Computed values

Task: estimate the HSE06 result for Fe substituting for Sn (site 1 of 2) in SnS2 in R-3m (1 in 12).
Answer: calculated gap between the highest occupied and lowest unoccupied levels 0.796 eV, total spin magnetic moment of the cell 2 μ_B and max. atomic spin moment m_s 2.669 μ_B

Task: estimate the PBEsol result for Se substituting for Sb in In4As3Sb in P1 (1 in 4).
Answer: calculated gap between the highest occupied and lowest unoccupied levels 0.000 eV